In3AlGa2Se4Te2, sheet by DFT (r2SCAN) => calculated bandgap 1.79 eV
ordered Sn0.5Si0.25Ge0.25O2 [Pmmm, orthorhombic] by HSEsol => calculated bandgap 2.80 eV
ε-FeSi [P213], (001) surface, 8.8 Å film by optB86b-vdW (remark: doubtful) => calculated bandgap 0.00 eV; vs measured: bulk FeSi (ε, B20, P213): band gap = 0.06 eV
WS3 [P4/ncc], sheet, 1 layer by HSE06@PBE => calculated bandgap 1.63 eV